[PBE+D3(BJ)] alpha-TiNBr [Pmmn], +0.75% biaxial strain in the (001) plane: frequency of the lowest Γ-point optical mode (negative values denote imaginary frequencies) = 69.48 cm^-1
[MACE-MPA-0 (machine-learned potential)] Ag2In2SnSb [P-4m2]: frequency of the lowest Γ-point optical mode (negative values denote imaginary frequencies) = 21.76 cm^-1